Formula & Space group & Case & Theory & Remark & Result \\
\hline
cubic ordered In0.25Al0.75P & P-43m & point defect Co_i, ordered compound, μi set to the pure elements & rev-vdW-DF2 with HSE06 band edges & a lower state may be missing; not checked against measurements & defect formation energy at mid-gap 1.90 eV; thermodynamically stable charge state at EF = E_VBM + Eg/2 0.00 e \\
antimonselite (diantimony triselenide) & - & point defect N_Se, substitutional on Wyckoff site 4c, surrounded by 3 antimony atoms at a mean 2.87 Å, atoms taken from and returned to the pure elements & HSE06 & not checked against measurements & defect formation energy at mid-gap 2.27 eV; thermodynamically stable charge state at EF = E_VBM + Eg/2 -1 e; energy of formation for net charge +4 with the electron chemical potential at the VBM 1.69 eV; energy of formation for net charge +2 with the electron chemical potential at the VBM 2.02 eV; energy of formation for net charge +1 with the electron chemical potential at the VBM 2.19 eV; energy of formation for net charge -1 with the electron chemical potential at the VBM 2.99 eV \\
rhombohedral dibismuth tritelluride & R-3m & point defect Re_Bi, chemical potentials referenced to the elemental phases & rev-vdW-DF2 with HSE06 band edges & not checked against measurements & defect formation energy at mid-gap 2.62 eV; thermodynamically stable charge state at EF = E_VBM + Eg/2 1 e \\
cubic ordered Mg0.25Zn0.75Se & P-43m & point defect In_Zn, ordered compound, μi set to the pure elements & HSE06 & not checked against measurements & defect formation energy at mid-gap 0.44 eV; thermodynamically stable charge state at EF = E_VBM + Eg/2 1 e; energy of formation for net charge +1 with the electron chemical potential at the VBM -0.88 eV \\
ferroelectric lithium metatantalate & - & point defect Au_Ta, chemical potentials referenced to the elemental phases & r²SCAN with HSE06 band edges & not checked against measurements & defect formation energy at mid-gap 12.30 eV; thermodynamically stable charge state at EF = E_VBM + Eg/2 0.00 e \\
ferroelectric lithium metaniobate & - & point defect Gd_Li, chemical potentials referenced to the elemental phases & rev-vdW-DF2 with HSE06 band edges & the guest's 4f shell is frozen; not checked against measurements & defect formation energy at mid-gap -4.06 eV; thermodynamically stable charge state at EF = E_VBM + Eg/2 2 e \\
magnesium aluminium oxide spinel & Fd-3m & point defect Ru_i, chemical potentials referenced to the elemental phases & HSE06 & a lower state may be missing; a hybrid suits this metal reservoir poorly; not checked against measurements & defect formation energy at mid-gap 6.58 eV; thermodynamically stable charge state at EF = E_VBM + Eg/2 2 e; energy of formation for net charge +3 with the electron chemical potential at the VBM -3.14 eV; energy of formation for net charge +2 with the electron chemical potential at the VBM -0.60 eV; energy of formation for net charge +1 with the electron chemical potential at the VBM 4.39 eV; energy of formation for net charge 0 with the electron chemical potential at the VBM 9.62 eV \\
tetragonal ordered In0.5Al0.5P & P-4m2 & vanadium incorporated on the aluminum sublattice, chemical potentials referenced to the elemental phases & r²SCAN with HSE06 band edges & not checked against measurements & defect formation energy at mid-gap 1.02 eV; thermodynamically stable charge state at EF = E_VBM + Eg/2 0.00 e \\
zircon-type ZrSiO4 & - & vanadium incorporated on the zirconium sublattice, chemical potentials referenced to the elemental phases & rev-vdW-DF2 with HSE06 band edges & not checked against measurements & defect formation energy at mid-gap 5.39 eV; thermodynamically stable charge state at EF = E_VBM + Eg/2 0.00 e \\
cubic ordered Mg0.75Cd0.25Te & P-43m & point defect Ta_i, ordered compound, μi set to the pure elements & HSE06 & a lower state may be missing; a hybrid suits this metal reservoir poorly; not checked against measurements & defect formation energy at mid-gap 3.58 eV; thermodynamically stable charge state at EF = E_VBM + Eg/2 2 e; energy of formation for net charge +3 with the electron chemical potential at the VBM 0.65 eV; energy of formation for net charge +2 with the electron chemical potential at the VBM 0.83 eV; energy of formation for net charge +1 with the electron chemical potential at the VBM 2.67 eV; energy of formation for net charge 0 with the electron chemical potential at the VBM 5.20 eV \\
Al4Sb3As & P-43m & interstitial Cr, an ordered alloy, with the pure elements as reservoirs & r²SCAN+rVV10 with HSE06 band edges & a lower state may be missing; not checked against measurements & defect formation energy at mid-gap 1.30 eV; thermodynamically stable charge state at EF = E_VBM + Eg/2 1 e \\
cubic ordered Mg0.125Zn0.875Se & F-43m & point defect Cr_i, ordered compound, μi set to the pure elements & r²SCAN with HSE06 band edges & a lower state may be missing; not checked against measurements & defect formation energy at mid-gap 1.58 eV; thermodynamically stable charge state at EF = E_VBM + Eg/2 1 e \\
rock-salt PbSe & Fm-3m & interstitial Pd, with the pure elements as reservoirs & r²SCAN+rVV10 with HSE06 band edges & a lower state may be missing; not checked against measurements & defect formation energy at mid-gap 0.82 eV; thermodynamically stable charge state at EF = E_VBM + Eg/2 0.00 e \\
luzonite-type Ga0.75Al0.25As & - & point defect Ba_Al, ordered compound, μi set to the pure elements & r²SCAN with HSE06 band edges & not converged with the cell's size; not checked against measurements & defect formation energy at mid-gap 2.00 eV; thermodynamically stable charge state at EF = E_VBM + Eg/2 -1 e \\
Aurivillius-phase strontium bismuth tantalum oxide & Cmc21 & point defect Cu_Bi, chemical potentials referenced to the elemental phases & HSE06 & not checked against measurements & defect formation energy at mid-gap 1.97 eV; thermodynamically stable charge state at EF = E_VBM + Eg/2 -1 e; energy of formation for net charge +4 with the electron chemical potential at the VBM -0.71 eV; energy of formation for net charge +3 with the electron chemical potential at the VBM -0.22 eV; energy of formation for net charge 0 with the electron chemical potential at the VBM 2.73 eV; energy of formation for net charge -1 with the electron chemical potential at the VBM 3.85 eV \\
greenockite (cadmium monosulfide) & - & point defect Au_i, chemical potentials referenced to the elemental phases & rev-vdW-DF2 with HSE06 band edges & a lower state may be missing; not checked against measurements & defect formation energy at mid-gap 1.26 eV; thermodynamically stable charge state at EF = E_VBM + Eg/2 1 e \\
cubic ordered In0.25Al0.75As & P-43m & point defect Sn_Al, ordered compound, μi set to the pure elements & rev-vdW-DF2 with HSE06 band edges & not checked against measurements & defect formation energy at mid-gap 1.32 eV; thermodynamically stable charge state at EF = E_VBM + Eg/2 1 e \\
rhombohedral yttrium oxide fluoride & - & point defect Fe_Y, chemical potentials referenced to the elemental phases & r²SCAN with HSE06 band edges & not checked against measurements & defect formation energy at mid-gap 6.77 eV; thermodynamically stable charge state at EF = E_VBM + Eg/2 0.00 e \\
3R-moly disulfide & R3m & point defect Bi_Mo, chemical potentials referenced to the elemental phases & rev-vdW-DF2 with HSE06 band edges & not checked against measurements & defect formation energy at mid-gap 5.97 eV; thermodynamically stable charge state at EF = E_VBM + Eg/2 -1 e \\
cubic boron monoarsenide & F-43m & point defect Au_i, chemical potentials referenced to the elemental phases & rev-vdW-DF2 with HSE06 band edges & a lower state may be missing; not checked against measurements & defect formation energy at mid-gap 7.35 eV; thermodynamically stable charge state at EF = E_VBM + Eg/2 1 e \\
monoclinic Al7BN8 & Cm & point defect Pb_Al, at the 4b lattice site of an ordered alloy, with 4 nitrogen neighbours averaging 1.90 Å from the site, atoms exchanged with the pure elemental phases & rev-vdW-DF2 with HSE06 band edges & not checked against measurements & defect formation energy at mid-gap 6.31 eV; thermodynamically stable charge state at EF = E_VBM + Eg/2 1 e \\
rhombohedral BaTiO3 & R3m & Bi on Ti's site, with the pure elements as reservoirs & rev-vdW-DF2 with HSE06 band edges & not checked against measurements & defect formation energy at mid-gap 7.58 eV; thermodynamically stable charge state at EF = E_VBM + Eg/2 -1 e \\
orthorhombic ordered Mg0.5Zn0.5O & Pmc21 & point defect P_Zn, ordered compound, μi set to the pure elements & r²SCAN with HSE06 band edges & an unsure finite-size correction; not checked against measurements & defect formation energy at mid-gap -1.18 eV; thermodynamically stable charge state at EF = E_VBM + Eg/2 3 e \\